Computed values

DFT (r2SCAN) run on Mn2Co3Zn3 (Pmmm) finished: magnetization M = 1.45 Bohr magnetons per atom
DFT (r2SCAN) run on ScGeF7 (P2_1/m) finished: convex hull distance ΔE_hull = 0.0 meV atom⁻¹, cohesive energy (E_coh) = 4.91 eV per atom, crystallographic density D_x = 3.80 g/cm³
DFT (r2SCAN) run on K2C2 (I41/acd) finished: K 3p orbital occupancy per atom = 6.0, K 3p-band center vs. VBM (occupied states) = -12.89 eV, C 2p orbital occupancy per atom = 3.3, C 2p-band center vs. VBM (occupied states) = -1.13 eV
DFT (r2SCAN) run on Ag3Sc3TiSe8 (R-3m) finished: electron density-of-states effective mass = 3.9 m_e, effective density of states at the conduction band edge at 300 K = 2e+20 cm^-3, energy separation between the two lowest conduction bands = 0.00 eV, effective mass of holes = 0.36 m_e, hole DOS effective mass = 0.68 m_e, valence-band effective DOS at 300 K = 1.4e+19 cm^-3